PBE0-D3(BJ)//ωB97X-D3(BJ) gives the process e⁻ + SiF<sub>4</sub>(NH<sub>3</sub>) → SiF<sub>4</sub>⁻ + NH<sub>3</sub> (DEA, gas phase) (remark: not checked against measurements) a thermochemical threshold energy at 0 K of 0.57 eV.